{"compound": "bismuth stannate", "space_group": "P2_12_12_1, no. 19", "method": "r2SCANh", "ΔHf [eV/atom]": -1.60}
{"compound": "O4SnZr", "space_group": "Cmmm, no. 65", "system": "temperature: 300", "method": "HSE06", "lattice thermal conductivity along the most conductive direction at 300 K from the Boltzmann transport equation with HSE06 [W/(m·K)]": 41.21, "directionally averaged lattice thermal conductivity κL of the isotopically pure crystal at 300 K from the HSE06 phonon BTE [W/(m·K)]": 31.33, "4-phonon scattering normalised by total scattering for heat-transporting modes at 300 K (phonon Boltzmann equation, HSE06 hybrid DFT) [%]": 3.4, "HSE06 BTE mean free path Λ50 at 50% thermal conductivity accumulation at 300 K [nm]": 63.6, "a-axis lattice thermal conductivity at 300 K (BTE, HSE06) [W/(m·K)]": 24.50, "lattice thermal conductivity along the b axis at 300 K from the Boltzmann transport equation with HSE06 [W/(m·K)]": 25.64}
{"compound": "Y15Bi4Mg5AsSe15", "space_group": "R-3m", "method": "r2SCAN+rVV10", "magnetic moment [μB/atom]": 0.00}
{"compound": "magnesium tetraphosphide", "space_group": "P4_12_12, no. 92", "method": "r2SCAN+rVV10", "ΔHf [eV/atom]": -0.40}
{"compound": "C5Hf8", "space_group": "R-3m, no. 166", "method": "r2SCAN, from the optical spectrum", "plasma frequency ωp of the free electrons [eV]": 2.41}
{"compound": "Hf3Ni3AlGeAs", "space_group": "C2221", "method": "r2SCAN", "B0 [GPa]": 150}
{"compound": "inverse trirutile Cr2O6W", "space_group": "P4_2/mnm, no. 136", "method": "PBEsol+U", "total (electronic + ionic) dielectric constant": 17.8}
{"compound": "Ag3Se4Ta", "space_group": "P-43m, no. 215", "system": "temperature: 900, bands: hse06, carriers: electrons, doping: 19", "method": "AMSET without the carriers' screening of phonons (r2SCAN's bands fitted to HSE06's, with spin-orbit coupling)", "n-type Seebeck coefficient S (10¹⁹ cm⁻³, 900 K, AMSET) [μV/K]": -546, "(S²σ)_max (n-type, T = 900 K, AMSET) [μW/(cm K²)]": 8.3, "maximum n-type power factor along the best axis at 900 K (AMSET) [μW/(cm K²)]": 8.3, "AMSET n-type PF_best/PF_worst at 900 K and the optimal doping for the best axis": 1.0, "maximum figure of merit zT under electron doping at 900 K using an assumed lattice thermal conductivity": 0.66}
{"compound": "wurtzite MnO", "space_group": "P63mc", "method": "r2SCAN", "magnetic moment [μB/atom]": 0.00}
{"compound": "Hf2Si3", "space_group": "I-4m2, no. 119", "method": "r2SCAN+rVV10", "atomic volume [Å³/atom]": 16.4}
{"compound": "B6O18SiSr3Ti2", "space_group": "P-1, no. 2", "method": "r2SCAN", "shear modulus G [GPa]": 59, "elastic modulus (E) [GPa]": 153}
{"compound": "O4TaTi", "space_group": "F222, no. 22", "method": "r2SCAN+U", "remark": "the magnetic order is undecided", "maximum local magnetic moment [Bohr magnetons]": 0.68, "magnetization [T]": 0.15, "unsigned degree of spin polarisation at EF [%]": 57, "energy by which FM order is favored over the best competing order [meV per magnetic atom]": 1}